Crystal & Space group & Case & Method & Electron potential energy discontinuity at the fault, positive if higher on the cation-face side [eV] \\
\hline
In1 P1 & F4̄3m, No. 216 & extrinsic-type stacking fault on the (111) plane & PBEsol on r²SCAN geometries & 0.024 \\
Al1 N1 & P6₃mc, No. 186 & I2-type BSF on (0001), εzz = +3% (z ∥ plane normal), enthalpy at the corresponding fixed σzz & LDA on r²SCAN geometries & -0.404 \\
C1 Si1 & F4̄3m, No. 216 & intrinsic stacking fault (ISF) on (111), 3% compressive strain normal to the plane, including the work done against the constant normal stress & PBEsol on r²SCAN geometries & 0.330 \\
As1 Ga1 & F4̄3m, No. 216 & intrinsic stacking fault (ISF) on (111), ε∥ = +2% (biaxial, in-plane, tension positive) & LDA on r²SCAN geometries & 0.003 \\
B1 N1 & F4̄3m, No. 216 & hexagonal stacking band of 4 layers on (111), for the pair of bounding faces & PBEsol on r²SCAN geometries & 0.169 \\
In1 Sb1 & F4̄3m, No. 216 & extrinsic-type stacking fault on the (111) plane & PBEsol on r²SCAN geometries & -0.003 \\
Ga1 N1 & P6₃mc, No. 186 & (0001) I3 (T2) stacking fault & HSE06 on r²SCAN geometries & -0.198 \\
Ga1 P1 & F4̄3m, No. 216 & (111) coherent twin boundary, rotational twin, 3% compressive strain normal to the plane, including the work against the corresponding constant stress & HSE06 on r²SCAN geometries & -0.001 \\
As1 In1 & P6₃mc, No. 186 & (0001) lamella of four cubic-stacked layers, for the pair of bounding faces & PBEsol on r²SCAN geometries & -0.029 \\
InN & P63mc & I3 (T2) stacking fault on (0001) & PBEsol on r²SCAN geometries & -0.165 \\
Ga1 Sb1 & F4̄3m, No. 216 & (111) coherent twin boundary, rotation-type twin, normal tensile strain ε⊥ = 3%, enthalpy at the fixed stress of that strain & PBEsol on r²SCAN geometries & -0.012 \\
Be1 O1 & P6₃mc, No. 186 & I1-type BSF on (0001), 3% compressive strain normal to the plane, including the work done against the constant normal stress & PBEsol on r²SCAN geometries & -0.183 \\
ZnO & P63mc & I2 stacking fault on (0001), under 2% compressive biaxial strain in the plane & LDA on r²SCAN geometries & -0.087 \\